First-principles data

formula, space group, functional, remark, result
GdPd3B, Pm-3m, PBEsol, doubtful, density of states within about 0.2 eV of the Fermi energy 0.702 states/eV per atom
La3Ni2N6, I4/mmm, AM05, not the ground state; doubtful, density of states within about 0.4 eV of the Fermi energy 0.923 states/eV per atom